Calculated properties

r²SCAN predicts that an O atom (bonded to 3 In and 1 Zn; 3.17 Å from the defect) at interstitial H (charge +1; as a hydroxyl; nearest metals Ga at 2.5 Å, Ga at 2.6 Å, Ga at 2.7 Å, In at 2.8 Å and Zn at 2.8 Å) in a-InGaZnO4 obtained at a quenching rate of 270 K ps⁻¹ (remark: not checked against measurements; a learned potential made the glass; without the cell's charged background, about 0.2 eV higher per unit of positive charge; with the core hole its sign may differ) has an initial-state O 1s binding-energy shift (relative to its element's mean in the defect-free film) of 0.09 eV and an initial-state O 1s binding-energy shift (relative to the same atom without the defect) of 0.08 eV.